DFT results

A substitutional As atom neighboring a substitutional Ga atom in elemental silicon (ground-state configuration in each charge state) was studied in HSE06, where its isotropic principal value of the elastic dipole (positive if it expands the crystal) (charge 0) equals 3.3 eV. A vanadium-for-Al substitution in B2 ruthenium monoaluminide (Pm-3m, cubic) was studied in PBEsol (remark: not checked against measurements), where its isotropic principal value of the elastic dipole (positive if it expands the crystal) equals -0.6 eV. Mn on Ta's site in Ta (Im-3m) was studied in RPBE (remark: the same calculation in PBEsol missed its lab check), where its isotropic principal value of the elastic dipole (positive if it expands the crystal) equals -8.8 eV. Within DD-r²SCAN, a substitutional Al atom in germanium (ground-state configuration in each charge state) is found to have an isotropic principal value of the elastic dipole (positive if it expands the crystal) (charge -1, Fermi level at the valence band top) of 1.2 eV. Li in an interstitial position in cubic boron monoarsenide (in the lowest-energy configuration along its migration path) was studied in r2SCAN (remark: not checked against measurements), where its isotropic principal value of the elastic dipole (positive if it expands the crystal) (charge +1, Fermi level at the valence band top) equals 6.7 eV. Rh on Ni's site in NiSi2 (Fm-3m) was studied in PBEsol (remark: not checked against measurements), where its isotropic principal value of the elastic dipole (positive if it expands the crystal) equals 4.7 eV. Within HSE06, Na on C's site in C (Fd-3m) (in its lowest form at each charge) is found to have an isotropic principal value of the elastic dipole (positive if it expands the crystal) (charge 0) of 30.3 eV. Within HSE06, a W-for-Ga substitution in gallium(III) phosphide (ground-state configuration in each charge state) (remark: not checked against measurements) is found to have an isotropic principal value of the elastic dipole (positive if it expands the crystal) (charge -1, Fermi level at the valence band top) of 0.6 eV. Within HSE06, a vacancy of O in MgO (Fm-3m) (in its lowest form at each charge) (remark: not checked against measurements) is found to have an isotropic principal value of the elastic dipole (positive if it expands the crystal) (charge +2, Fermi level at the valence band top) of 6.4 eV. O in an interstitial position in rock-salt zirconium mononitride (in the lowest-energy configuration along its migration path) was studied in r2SCAN (remark: not checked against measurements), where its isotropic principal value of the elastic dipole (positive if it expands the crystal) equals 18.1 eV. Within RPBE, a substitutional Mg atom in iridium (remark: the same calculation in PBEsol missed its lab check) is found to have an isotropic principal value of the elastic dipole (positive if it expands the crystal) of 2.0 eV. A lattice vacancy in aluminium (in the lowest-energy configuration along its migration path) was studied in PBEsol (remark: this method missed its lab check), where its isotropic principal value of the elastic dipole (positive if it expands the crystal) equals -2.5 eV. Within PBEsol, a P-for-Ti substitution in titanium mononitride (remark: not checked against measurements) is found to have an isotropic principal value of the elastic dipole (positive if it expands the crystal) of -3.5 eV. Al on Mo's site in Mo (Im-3m) was studied in r2SCAN (remark: the same calculation in PBEsol missed its lab check), where its isotropic principal value of the elastic dipole (positive if it expands the crystal) equals -2.4 eV. A substitutional Pt atom in metallic rhodium was studied in r2SCAN (remark: the same calculation in PBEsol missed its lab check), where its isotropic principal value of the elastic dipole (positive if it expands the crystal) equals 2.7 eV. Within PBEsol, Si on Ni's site in B2 NiAl (Pm-3m) (remark: not checked against measurements) is found to have an isotropic principal value of the elastic dipole (positive if it expands the crystal) of 5.4 eV. Within PBEsol, H in an interstitial position in niobium metal (in the lowest-energy configuration along its migration path) (remark: this method missed its lab check) is found to have an isotropic principal value of the elastic dipole (positive if it expands the crystal) of 3.6 eV. Within PBEsol, a Ga-for-Sc substitution in L12 scandium trialuminide (remark: not checked against measurements) is found to have an isotropic principal value of the elastic dipole (positive if it expands the crystal) of 1.3 eV. Zn on B's site in BN (F-43m) (in its lowest form at each charge) was studied in HSE06 (remark: not checked against measurements), where its isotropic principal value of the elastic dipole (positive if it expands the crystal) (charge -1, Fermi level at the valence band top) equals 25.1 eV. Within r2SCAN, a substitutional Sc atom in wolfram (remark: the same calculation in PBEsol missed its lab check) is found to have an isotropic principal value of the elastic dipole (positive if it expands the crystal) of 4.8 eV. Within RPBE, a Cr-for-Ta substitution in rock-salt tantalum monocarbide (remark: not checked against measurements) is found to have an isotropic principal value of the elastic dipole (positive if it expands the crystal) of -5.9 eV. Rh on Ag's site in Ag (Fm-3m) was studied in RPBE (remark: the same calculation in PBEsol missed its lab check), where its isotropic principal value of the elastic dipole (positive if it expands the crystal) equals -2.8 eV. Within r2SCAN, a Ge-for-Al substitution in aluminium arsenide (ground-state configuration in each charge state) (remark: not checked against measurements) is found to have an isotropic principal value of the elastic dipole (positive if it expands the crystal) (charge 0) of 2.4 eV. Within RPBE, a substitutional Al atom in copper (remark: the same calculation in PBEsol missed its lab check) is found to have an isotropic principal value of the elastic dipole (positive if it expands the crystal) of 1.8 eV. Within r2SCAN, a substitutional Ti atom in gold (remark: the same calculation in PBEsol missed its lab check) is found to have an isotropic principal value of the elastic dipole (positive if it expands the crystal) of -1.1 eV. Within HSE06, As on Ga's site in zinc-blende GaAs (F-43m) (in its lowest form at each charge) is found to have an isotropic principal value of the elastic dipole (positive if it expands the crystal) (charge 0) of 4.9 eV.